DFT results

Calculations on AlSb:C (F-43m, N_C = 5.4×10²⁰ cm⁻³, 3.12% of Al sites) (ordered neutral dopants, r2SCAN+rVV10 lattice parameters of the pristine host, spin-orbit coupling neglected) with TASK on r2SCAN geometries (remark: not checked against measurements; one dopant per cell can't show mixed charge states) yield a free-carrier-to-dopant ratio n_free/N_dop (carriers in host bands) of 0.00. With rev-vdW-DF2, we obtain for SiFN(CH3)2* dissociation to SiN(CH3)2* + F* over Si-terminated HfSi(210) (lattice constants b < c < a) (remark: this method missed its lab check) a forward activation barrier from the adsorbed reactant of 0.55 eV. With r2SCAN meta-GGA, we obtain for a Ga atom (bonded to 5 O; 3.59 Å from the defect) at an O vacancy holding one H (charge +1; as H on metal; the missing O was bonded to 3 Ga; nearest metals Ga at 1.9 Å, Ga at 2.2 Å, Ga at 2.5 Å, Ga at 3.4 Å and Ga at 3.4 Å) in amorphous ternary oxide containing indium and gallium in a mole ratio of 1 to 5 (remark: not checked against measurements; a learned potential made the glass; includes a lasting rearrangement of the glass; without the cell's charged background, about 0.2 eV higher per unit of positive charge; with the core hole its sign may differ) a Ga 1s XPS binding energy shift (initial-state approximation) referenced to the mean of all Ga sites in the defect-free film of 0.36 eV and an initial-state Ga 1s core-level shift (CLS) from the same atom's binding energy in the pristine structure of 0.42 eV. With r2SCAN meta-GGA, we obtain for Bi diffusion via vacancies in niobium nitride (P-6m2) (occupying the Nb lattice site, associated with a missing Nb atom) a net atomic charge of Bi from Bader analysis, lowest-energy state of 1.01 e, a Bi magnetic moment in the lowest-energy configuration of 0 Bohr magnetons, a relaxation volume in the lowest-energy state of 4.4 Å³, a shortest Bi–N interatomic distance in the most stable configuration of 2.36 Å and a shortest Bi–Nb interatomic distance in the most stable configuration of 2.98 Å. Calculations on S substituting for N (S_N) in gallium nitride (charge +1, C3v symmetry, atom: the defect's S, with 4 Ga as neighbours) with r2SCAN meta-GGA yield a largest principal self-force constant with all other atoms frozen of 17.2 eV/Å², an on-site force constant along the intermediate principal axis (all other atoms fixed) of 16.7 eV/Å² and an on-site force constant along the softest direction (all other atoms fixed) of 16.6 eV/Å². Calculations on antipolar orthorhombic (Pbca) HfO2 with uncompensated vacancies on 3.12% of the O sites (clamped to the polar phase's (111) plane at +2% biaxial strain, in its own lowest orientation, Hf32O62 cell) with DFT-LDA (remark: not checked against measurements) yield a calculated band gap (counting any defect levels) of 1.18 eV. With r2SCAN on HSE06 geometries, we obtain for a complex of Li substituting for Ga and Li substituting for Ga (Li_Ga–Li_Ga) in β-gallium oxide (C2/m) (charge -1, spin 1/2, on the Ga site with 4 O at a mean 1.84 Å and the Ga site with 4 O at a mean 1.84 Å, about C2 symmetry, nucleus: Li with 4 O at 1.87 to 2.10 Å, part of the defect, 1.91 Å from the atom with the most spin, mean of 2 alike) an isotropic hyperfine constant a(⁷Li) of -2.17 MHz, an axial component b of the ⁷Li hyperfine tensor (A∥ = A_iso + 2b) of 1.91 MHz and a Voronoi spin population of the atom of -0.002 electrons. With HSE06 hybrid DFT, we obtain for the O-site F dopant in amorphous InGaZnO (In/Ga/Zn = 2/1/3) (at an O position whose bonds measured 1.85 and 2.10 Å to Zn and 2.15 Å to In before the defect was introduced) (remark: a learned potential made the glass; not checked against measurements; one site in one model) a Fermi level, counted upwards from the conduction band minimum, at which the ion takes two electrons and parts into a neutral O vacancy and a distant ion (charge +1) of 0.77 eV. With r2SCAN meta-GGA, we obtain for a complex of a missing Hf atom and Si on the Hf site (v_Hf–Si_Hf) in zircon-type hafnium silicate (charge -4, C2 symmetry, local vibrational mode: the 2nd highest of 3 found about its light atoms, in a phonon gap) a fraction of the mode's kinetic energy on a nearby Si atom (4th largest contribution among 4 such atoms) of 0.06, a fraction of the mode's kinetic energy on an O atom 1.67 Å from the defect's Si (larger fraction of 2 such atoms) of 0.04, a fractional contribution to the mode's kinetic energy from the smaller contributor of 2 oxygen atoms 1.67 Å from the defect's silicon of 0.04 and a vibration angle of the defect's Si atom with respect to the c-axis of 90 deg. With HSE06-D3(BJ)//r2SCAN+rVV10, we obtain for the reaction H2S(g) → SH* + H* (dissociative adsorption; SH goes to the Ga atom and H to the As atom) at the two atoms of one dimer (bare Ga and bare As) on (001)-oriented GaAs with a clean c(4×4)α surface (middle dimer in its block, cell area 1.28 nm²) (remark: r2SCAN+rVV10 missed its lab check on barriers) an activation energy from the adsorbed state of 0.79 eV, a saddle-point energy relative to the separated reactants of 0.05 eV and a reverse barrier of 0.90 eV. Calculations on HCO(ads) → CO(ads) + H(ads) on RuAl(110) with mixed Al/Ru termination with rev-vdW-DF2 (remark: this method missed its lab check) yield a forward activation barrier from the adsorbed reactant of 0.52 eV. With PBE0-D3(BJ)/SMD//B3LYP-D4, we obtain for the aqueous reaction C2H8O2Si2 (SMILES C[Si]1(C)O[SiH2]O1) + H3PO4 → Si(CH3)2(OSiH2OH)(OP(O)(OH)2) (undissociated molecules at 1 mol/L in pure water, no explicit solvent) (remark: checked against only a few measurements) a free energy of reaction ΔGr (T = 25 °C) of -88.7 kJ/mol. With PBEsol on HSE06 geometries, we obtain for a complex of interstitial O and Ta substituting for Hf (O_i–Ta_Hf) in ordered Hf0.5Zr0.5O2 (Pc) (polar orthorhombic phase, Hf and Zr in alternate (001) planes, charge -2, spin 1/2, about C1 symmetry, nucleus: Zr with 7 O at 2.03 to 2.30 Å, 3.42 Å from the atom with the most spin) (remark: hardly checked against measurements for such a metal; the isotropic part lacks core polarization) a ⁹¹Zr anisotropic hyperfine coupling constant b (A∥ = a + 2b) of -0.06 MHz. Calculations on the aqueous conversion of [Ni(H2PO4)3(H2O)3]⁻ (octahedral, triplet, ligand bound by 3 phosphoryl O, protonated at phosphoryl O ×6) to [Ni(H2PO4)3(H2O)2]⁻ (octahedral, triplet, ligand bound by 4 phosphoryl O, protonated at phosphoryl O ×6) (balanced by liquid water; ligand, in any protonation state: phosphate) with r2SCAN-D4/SMD//B3LYP-D4 with no outer waters (remark: not checked against measurements) yield a standard Gibbs energy difference (products − reactants) at 25 °C of 14.3 kJ/mol. Calculations on the reaction Hf(CF3COO)4* → Hf vacancy + Hf(CF3COO)4(g) at a top Hf atom (originally bonded to 4 O and 3 Cl) on chlorinated monoclinic HfO2(-111), with 9.2 Cl per nm² (1.31 nm² cell) with ωB97M-V//r2SCAN+rVV10 (remark: not checked against measurements; includes the strain of a crowded layer; may include a rearrangement of the surface) yield an energy to desorb the etch product of 3.68 eV. With RPBE//r2SCAN+rVV10, we obtain for the etch step (*Si)(*SiH)SiBr2 + HBr(g) → (*SiH)SiBr3 + *SiH (HBr breaking the Si-Si back bond; once the site has reacted with 1 HBr) on H-terminated Si(110) (one H per surface Si atom) (1.25 nm² surface cell) (remark: not checked against measurements) a reactant adsorption energy (negative if bound) of 0.03 eV and an energy of reaction (infinitely separated reactants to product) of -2.00 eV. With DFT (PBEsol), we obtain for the band of the O-H stretch of hydrogen-bonded OH bonded to Si (2 modes per cell) at the reacting site before the step O-H* + O-MoOCl3* → (O)2MoOCl2* + HCl (earlier: MoOCl4 binds at O-H and loses Cl as HCl) on amorphous SiO2 slab bearing 4.1 OH per square nanometer of surface (cell area 1.5 nm²) (remark: not checked against measurements; one small patch, and a learned potential made the glass; rough, from few k-points) an integrated IR absorption intensity per cell, summed over both in-plane polarisations of 3100 km/mol. With ωB97M-V/SMD//B3LYP-D4, we obtain for edge Si-H bond cleavage of SiH-H by HF2⁻ in water, on a ten-atom Si cage terminated with H like a (100) face (silicon cluster model) (plus 3 explicit H2O, etchant conc. 1 M, proceeding associatively) (remark: this method missed its lab check) a ΔG‡ at 25 °C (maximum rise in G from the reactants or any prior minimum) of 82.5 kJ/mol, a log10 of the reaction rate per bond in 1/s from the Eyring equation at 25 °C with 1 M etchant of -1.7 and a log k2 (Eyring, per bond, k2 in M⁻¹ s⁻¹, 25 °C, infinite dilution) of -1.7. Calculations on HCO on Cp-precovered Ru(0001) (1.3 Cp/nm²) (surface cell area 1.59 nm²) with rev-vdW-DF2 (remark: an adsorbed state may be short-lived) yield a q_ads (Bader) of -0.48 e, a ΔΦ (after minus before adsorption) of -0.03 eV and a top harmonic vibrational frequency of the adsorbed species of 2799 1/cm. Calculations on V_O near the a-La2O3/a-SiO2 interface (distance to interface 1 = 2.4 Å, in a-La2O3, La coordination number 3) with HISS (remark: one site in one model; the glass itself may hold the carrier; not converged with the cell's size; a broken-symmetry spin state; the same calculation in HSE06 missed its lab check) yield a -1/-2 CTL referenced to the VBM of amorphous La2O3 of 5.24 eV. With transition-state theory with Eckart tunneling on PBE0-D3(BJ)//ωB97X-D3(BJ), we obtain for the gas-phase abstraction Sc(Me-amd)3 + OH → Sc(CH3NC(CH2)NCH3)(Me-amd)2 + H2O (Me-amd: N,N'-dimethylacetamidinate) (remark: not checked against measurements; overstated, as the saddle lies below the reactants) a log₁₀ of the second-order rate constant (cm³ molecule⁻¹ s⁻¹) in the infinite-pressure limit at 100 °C of -10.6, a log₁₀ of the second-order rate constant (cm³ molecule⁻¹ s⁻¹) in the infinite-pressure limit at 200 °C of -11.3, a log₁₀ of the second-order rate constant (cm³ molecule⁻¹ s⁻¹) in the infinite-pressure limit at 300 °C of -11.7 and a log₁₀ of the second-order rate constant (cm³ molecule⁻¹ s⁻¹) in the infinite-pressure limit at 400 °C of -12.0. With transition-state theory on PBEsol with r2SCAN+rVV10's prefactor, we obtain for a single Mn adatom at a B step (with a triangular microfacet) of Au(111) (remark: the same calculation in r2SCAN+rVV10 missed its lab check on barriers; the adatom is metastable, as it's lower once it enters or rearranges the surface) a hop frequency per pathway on the terrace at 25 °C of 9.4e+10 s⁻¹. With HSE06 hybrid DFT, we obtain for a complex of H at an interstitial site and Mg substituting for Ti (H_i–Mg_Ti) in tetragonal strontium titanate (I4/mcm) (charge 0, spin 1/2, about C1 symmetry, nucleus: Ti with 6 O at 1.85 to 2.08 Å, 2.02 Å from the atom with the most spin) (remark: this charge is never the stable one; some of the distortion may be the host's own) a smallest-magnitude principal value of the ⁴⁷Ti hyperfine tensor of 3.24 MHz, a ⁴⁷Ti principal hyperfine coupling constant (intermediate in magnitude) of 3.94 MHz, a ⁴⁷Ti principal hyperfine coupling constant (largest in magnitude) of 4.16 MHz and a core-polarization contribution to the ⁴⁷Ti isotropic hyperfine coupling of -1.54 MHz. Calculations on F_i in a-In-Ga-Zn-O (In:Ga:Zn = 1:3:2) (site-averaged) with HSE06 (relaxed in HSE06) + transition-state theory with r2SCAN prefactors (remark: a learned potential made the glass; not checked against measurements; a lower hop is often missed; one hop doesn't show how mobile it is) yield a log10 k_hop for F relocating by its lowest-barrier hop, k in s⁻¹, q = -1, 100 °C of -2.3, a log10 k_hop for F relocating by its lowest-barrier hop, k in s⁻¹, q = -1, 250 °C of 2.1 and a log10 k_hop for F relocating by its lowest-barrier hop, k in s⁻¹, q = -1, 400 °C of 4.5.